Compound & System & Theory & Remark & Zn 2p chemical shift in binding energy, referenced to the average of all Zn sites in the defect-free film [eV] \\
\hline
Ga-Zn-O in the amorphous phase (Ga:Zn at. ratio 1:5) & Zn atom (with a share of the trapped electrons; neighbours O at 1.87 and 2.02 Å; nearest metal Zn at 2.44 Å; 3.09 Å from the defect) at interstitial H (charge -1; as a hydroxyl; nearest metals Zn at 2.4 Å, Zn at 2.5 Å, Zn at 2.5 Å, Zn at 2.8 Å and Zn at 3.1 Å) & HSE06 ΔSCF on r²SCAN geometries & not checked against measurements; a learned potential made the glass; it may ionize in a larger cell; metals trap two of the electrons, and in HSE06 such forms are almost never as stable as charge +1; without the cell's charged background, about 0.2 eV higher per unit of positive charge & -0.56 \\